First-principles data

According to r2SCAN+rVV10//rev-vdW-DF2, the reaction MoOCl3(g) + Al(CH3)3(g) → Mo(s) + AlCl3(g) + CO(g) + 1/2 H2(g) + 2 CH4(g) (remark: this method missed its lab check, putting depositions too far uphill) has an electronic reaction energy of -1.76 eV, a reaction free energy with each gas at 1 bar (200 °C) of -2.99 eV, a reaction free energy with each gas at 1 bar (300 °C) of -3.21 eV and a reaction free energy with each gas at 1 bar (400 °C) of -3.44 eV.